First-principles data

With Boltzmann equation in r2SCAN, we obtain for spinel MgRh₂O₄ (temperature: 300, grain: 20) a r2SCAN BTE lattice thermal conductivity at 300 K, averaged over x, y and z of 55.93 W/(m·K), a lowest directional κL at 300 K (r2SCAN, phonon BTE) of 55.93 W/(m·K), a r2SCAN Boltzmann-transport lattice thermal conductivity anisotropy (highest/lowest direction) at 300 K of 1.00, a mean relative phonon linewidth at 300 K (BTE, r2SCAN) of 0.5 %, a relative coherence contribution to the lattice thermal conductivity at 300 K (BTE, r2SCAN) of 1 % and a r2SCAN lattice thermal conductivity at 300 K for a grain size of 20 nm of 8.2 W/(m·K). With DD-RSH-CAM with spin-orbit coupling, we obtain for BiBr3 (R-3c) a theoretical VBM–CBM gap of 1.78 eV.